First-principles data

Cl substituting for Si at the coincidence interface of B20 CoSi(001) with bcc Ta(110), one solute per 1.15 nm² of interface, lattice-matched at 6:15 surface cells with a 1° twist, mismatch strain of 2.7% and -3.2% taken up by Ta by r2SCAN meta-GGA (remark: not checked against measurements; an idealized interface, with no sites tried inside the Ta; the host has moments that may be an artifact; the interface was relaxed in a higher electronic state; the conductor would break within itself first) → free-surface segregation energy from a substitutional site in bulk CoSi (negative if bound) (solute on the Ta fracture surface) -5.97 eV
Cl substituting for Si at the coincidence interface of B20 CoSi(001) with N-terminated TiN(111), one solute atom per 1.15 nm², matched at 6:15 surface cells, rotated by 0°, TiN strained by 1.5% and -2.4% by r2SCAN meta-GGA (remark: not checked against measurements; an idealized interface, with no sites tried inside the TiN; the host has moments that may be an artifact; the interface was relaxed in a higher electronic state) → E_seg at the TiN fracture surface vs. a bulk CoSi substitutional site (negative = bound) -4.59 eV
Cl substituting for Si at the coincidence interface of B20 CoSi(001) with Ta-terminated WC-type TaN(0001), one solute per 1.54 nm² of interface, lattice-matched at 8:21 surface cells with a 0° twist, mismatch strain of -0.5% and -1.5% taken up by TaN by r2SCAN meta-GGA (remark: not checked against measurements; an idealized interface, with no sites tried inside the TaN; the host has moments that may be an artifact; the interface was relaxed in a higher electronic state; the conductor would break within itself first) → E_seg at the TaN fracture surface vs. a bulk CoSi substitutional site (negative = bound) -5.94 eV
Cl substituted on the Co site in the B20 CoSi(001)/O-terminated low-quartz SiO2(0001) coincidence interface, one solute per 1.54 nm² of interface, lattice-matched at 8:7 surface cells with a 0° twist, mismatch strain of 2.9% and 1.8% taken up by SiO2 by r2SCAN meta-GGA (remark: not checked against measurements; an idealized interface, with no sites tried inside the SiO2; the partner has distorted; the host has moments that may be an artifact; the interface was relaxed in a higher electronic state; the fracture surfaces are metastable; the conductor would break within itself first; the bare oxygen-rich face may have a lower form) → ΔE_FS of a substitutional solute, bulk CoSi site to CoSi fracture surface (negative if bound) -8.45 eV